crystal & case & theory & remark & shortest bond length Si-Si [Å] & longest bond length Si-Si [Å] & bond length Si-C (to the adsorbate) [Å] \\
\hline
clean Si(100)-p(2×2) surface with asymmetric dimers & surface Si atom (bonded to 3 Si, and to C of the adsorbate; 0.5 Å below the adsorbate-free surface's top heavy atom) beside reacted CF3COOH (split into C2F3O2 (on Si) and H (on Si)), areal coverage of 0.85 per square nanometer & r2SCAN+rVV10 & other products may be lower & 2.29 & 2.33 & 2.02 \\